Simulation summary

Compound  Space group  Functional  Computed E$_{g}$ (direct) [eV]
BeCN$_{2}$  I$\bar{4}$m2, tetragonal  TM  4.135